First-principles data

At the MACE-MPA-0 (machine-learned potential) level, ReNi8 (I4/mmm) shows an elastic constant C44 of 140.1 GPa, a Poisson's ratio (Hill average) of 0.297, a longitudinal speed of sound in a polycrystal of 5.916 km/s, a transverse speed of sound in a polycrystal of 3.178 km/s and an elastic Debye temperature of 470.1 K.

According to MS1, La2AsSe (P4/mmm) has a formation energy of -1.91 eV per atom.

According to RPA@r²SCAN, Sc2MgO4 (R3m) has a formation energy of -3.51 eV per atom.

At the MACE-MPA-0 (machine-learned potential) level, BaIrGe2 (R-3m) shows a volume of 23.7 Å³ per atom.

At the HSE06 hybrid DFT level, Nb2W3 (R-3m) shows a volume of 16.4 Å³ per atom.

According to HISS, Zr5Nb (C2/m) has a volume of 22.7 Å³ per atom.

According to PET-MAD-S 1.6 (machine-learned potential), ordered InP0.5Sb0.5 (I-42d) (remark: without LO-TO splitting) has a highest zone-center phonon of 307 cm⁻¹.

At the r2SCAN meta-GGA level, Au2AgSn3In2 (P-4m2) shows a volume of 22.5 Å³ per atom.

At the N12-SX level, Ba2AsI (R-3m) shows a theoretical band gap of 1.95 eV.

At the EAM (force field) level, B2 CoAl (Pm-3m) (biaxial ε∥ = +1%, (111) plane) shows an energy relative to the unstrained cell of 1.937 meV/atom and a mean in-plane stress, positive in tension of 2.307 GPa.

At the r2SCAN meta-GGA level, Mg2Y3Sc (P4/mmm) (-3% uniaxial deformation along [100]) shows a density of states within about 0.2 eV of the Fermi level of 1.269 states/eV per atom, an energy relative to the unstrained cell of 2.597 meV/atom and a uniaxial stress, positive in tension of -1.122 GPa.

At the DFT (PBEsol) level, TaAlAg4 (F-43m) shows a lowest optical phonon at the zone centre (negative if imaginary) of -71.02 cm⁻¹.